DFT results

RaN$_{4}$ in Pnma by DFT-r2SCAN -> formation energy from the elements -0.28 eV per atom
ZrVB$_{2}$O$_{6}$ in R$\bar{3}$ by DFT-r2SCAN -> orientationally averaged coefficient of linear thermal expansion α$_{L}$ at room temperature from fully quasiharmonic r²SCAN calculations 4.3 ppm/°C, fraction of the positive contribution to thermal expansion canceled by modes with negative Grüneisen parameters at room temperature (r2SCAN) 11 %, r2SCAN lattice thermal conductivity to linear CTE ratio κ$_{L}$/α at room temperature 2.65 MW/m
Nb$_{2}$TiO$_{3}$ in P4/mmm, gap: HSE06, wavelength: 430, period: 100, width: 30, height: 150 by Meep, on r2SCAN+U -> wire grid polariser extinction ratio (ER) at 430 nm 20.3 dB, transmittance of the wire-grid polarizer at 430 nm 72 %
Zr$_{6}$CrI$_{12}$ in R$\bar{3}$ by DFT-HSE06 -> theoretical E$_{g}$ 1.64 eV